atomic Al adsorbed on Al-terminated Ni2Al3(10-11)
functional: rev-vdW-DF2
Bader charge on the adsorbate (net): -0.04 e
adsorption-induced work function shift Δφ for a surface area of 1.21 nm² per adsorbate: 0.17 eV
highest-frequency harmonic mode of the adsorbate: 230 cm-1

RhCl(CO) adsorbed on the Rh(211) surface precovered with 5.6 × 10^14 CO/cm², surface cell area 1.07 nm²
functional: rev-vdW-DF2
remark: an adsorbed state may be short-lived
Bader charge on the adsorbate (net): -0.35 e
ΔΦ (after minus before adsorption): 0.11 eV

SiH2Cl adsorbed on Co/Si-terminated CoSi(100) precovered with 3.4 CO per nm², 1.17 nm² cell
functional: rev-vdW-DF2
Bader charge on the adsorbate (net): 0.00 e
ΔΦ (after minus before adsorption): -0.09 eV
highest-frequency harmonic mode of the adsorbate: 2146 cm-1

Zr(NEtMe)4 adsorbed on bare rutile TiO2(110), coverage 0.65 × 10¹⁴ cm⁻², molecular state
functional: r2SCAN+rVV10
remark: partly dissociated, with a bond stretched by over 18%; at best metastable, as a reacted form is lower in r2SCAN+rVV10; a bond of the surface opens
Bader charge on the adsorbate (net, positive for electron loss): 0.32 e
vacuum-level change caused by the adsorbate: -0.94 eV

AlI adsorbed on Al/Rh-terminated RhAl(110) precovered with 8.9 O per nm², 1.01 nm² cell
functional: rev-vdW-DF2
remark: the surface itself rearranges; may include a further rebuilding of the surface
Bader charge on the adsorbate (net): 1.71 e
ΔΦ (after minus before adsorption): 0.09 eV
highest-frequency harmonic mode of the adsorbate: 507 cm-1

ZnEt2 adsorbed on Pt(111), with a quarter layer of O in fcc hollows (2×2), coverage 0.94 × 10¹⁴ cm⁻², molecular state
functional: r2SCAN+rVV10
remark: at best metastable, as a reacted form is lower in r2SCAN+rVV10
Bader charge on the adsorbate (net, positive for electron loss): 0.34 e
change in surface work function due to the adsorbate: -0.79 eV

InMe3 adsorbed on Cu(100), with half a layer of Cl in fourfold hollows (c(2×2)), coverage 0.99 per nm², intact
functional: r2SCAN+rVV10
Bader charge on the adsorbate (net, positive for electron loss): 0.01 e
change in surface work function due to the adsorbate: 0.11 eV

Ir(acac)3 adsorbed on Ir(211) precovered with 5.5 CH3 per nm², 1.82 nm² cell, acac: acetylacetonate
functional: rev-vdW-DF2
Bader charge on the adsorbate (net): -0.03 e
ΔΦ (after minus before adsorption): -1.02 eV
highest-frequency harmonic mode of the adsorbate: 3111 cm-1